crystal	symmetry	method	average volume per atom [Å³ per atom]
Fe3PtAl4	P4/mmm	MACE-MPA-0 (machine-learned potential)	12.4
Al3BAs2P2	Cm	PET-MAD-S 1.6 (machine-learned potential)	19.3